Simulation summary

triclinic ordered CuInTe₀.₇₅Se₀.₂₅S [P1] | HSE06 (remark: doubtful: the gap is so narrow that the bands may be inverted) | electron effective mass m*: 0.09 m_0
tetragonal La₂IrAu₃Ga₄ [P4̄m2], neutral vacant Ga site (site 1 of 3), 30-site supercell | r2SCAN | density of states N(E) averaged over approximately E_F ± 0.4 eV: 0.551 states/eV per atom
orthorhombic CaY₂Se₄ [Imma], (110) slab, thickness t = 5.8 Å | HSEsol+SOC (remark: doubtful: it includes the strain energy of another functional's geometry) | surface formation energy: 0.4 J m⁻²
MnPdTe4 [C2/m], (010) surface, 6.0 Å film | HLE17 | electron work function: 5.8 eV
triclinic Au₃Ag₂In₂ [P1̄], (001) slab, thickness t = 6.6 Å | MS-B86bl (remark: doubtful) | density of states N(E) averaged over approximately E_F ± 0.2 eV: 0.369 states/eV per atom
tetragonal CaRuB [P4/nmm] | PET-MAD-S 1.6 (machine-learned potential) | G_H: 38.51 GPa | Young's modulus (Voigt–Reuss–Hill average): 91.00 GPa | C11: 136.1 GPa | C12: 24.22 GPa | C13: 17.86 GPa | C33: 64.52 GPa
monoclinic RuPd₃SiGe₃ [Pm] | PET-MAD-S 1.6 (machine-learned potential) | E_form: -0.4 eV/atom
rhombohedral Sc₄Ag₂CuAl [R3̄m] | PBEsol | bulk modulus B: 91 GPa